| Crystal | Space group | Case | Method | Remark | Result |
|---|---|---|---|---|---|
| In4GaAsSb4(100) slab | I-4m2 | d_slab = 9.0 Å | r2SCAN meta-GGA | - | specific surface energy 0.47 J/m2 |
| NaAgMnTe2 | P3m1 | S_Te defect (next to 1 Ag and 3 Mn), substitution level 1/12 | TASK | not the ground state | calculated widest gap in the density of states around EF 1.526 eV; calculated energy gap between occupied and unoccupied states 1.526 eV |
| BaGdO3 | R-3c | (10-10) surface, 3.6 Å film | GGA-PBEsol | - | total magnetic moment per atom 1.20 μ_B/atom |
| Na3TaS4 | I-42m | (100) surface, 12.3 Å film | SevenNet-0 (machine-learned potential) | - | specific surface energy 0.32 J/m2 |
| MgCo5Ga4(110) slab | P4/mmm | d_slab = 8.1 Å | r2SCAN meta-GGA | doubtful | work function Φ 4.51 eV |
| Cr5Te6Se2 | C2/m | V_Se (q = 0) defect, calculated in a cell of 26 atoms | TASK | - | density of electronic states g(E) within roughly 0.4 eV on either side of the Fermi level 0.335 states/eV per atom; spin polarization near the Fermi level 64.72 %; net magnetic moment of the simulation cell (spin only) 30.32 Bohr magnetons; maximum atom-resolved spin moment 3.756 Bohr magnetons |
| NbSe2 | P63/mmc | Co substituting for Nb (site 2 of 2), 1 in 12 | r2SCAN meta-GGA | doubtful: it includes the strain energy of another functional's geometry | substitution energy E_sub 2.63 eV |
| YPo | Fm-3m | neutral Y-on-Po antisite, 32-atom cell | GGA-PBEsol | - | density of electronic states g(E) within roughly 0.4 eV on either side of the Fermi level 0.759 states/eV per atom |
| MgHfZn | P4/nmm | - | GGA-PBEsol | - | incompressibility 71 GPa |
| Zr5Se4 | I4/m | (001) surface, 7.2 Å film | GGA-PBEsol | - | specific surface energy 1.41 J/m2 |
| Mg15Y | P-6m2 | - | DFT-LDA | - | density of electronic states g(E) within roughly 0.4 eV on either side of the Fermi level 0.426 states/eV per atom |
| InGaLu2O6 | C2/m | - | optB88-vdW | doubtful: it includes the strain energy of another functional's geometry | formation energy referenced to the Cmcm phases of GaLuO3 and InLuO3 10.87 meV atom⁻¹ |
| PtS2 | Pbca | sheet, 2 layers | HSE06 hybrid DFT | - | E_vac − E_VBM 6.04 eV |
| Ca2Ir3Rh | R-3m | - | PET-MAD-S 1.6 (machine-learned potential) | - | C44 60.02 GPa; highest zone-center phonon frequency of the computed cell 239.1 cm^-1; Hill-averaged Poisson ratio 0.323; polycrystalline longitudinal sound velocity 4.508 km/s; polycrystalline shear wave velocity 2.307 km/s; ΘD (elastic) 295.2 K |
| Co2Ni(100) slab | I4/mmm | d_slab = 6.1 Å | r2SCAN meta-GGA | - | work function Φ 4.49 eV |
| MnPtGe | P-6m2 | - | r2SCAN meta-GGA | - | density of electronic states g(E) within roughly 0.4 eV on either side of the Fermi level 0.376 states/eV per atom; spin polarization near the Fermi level -24.72 %; maximum atom-resolved spin moment 4.112 Bohr magnetons |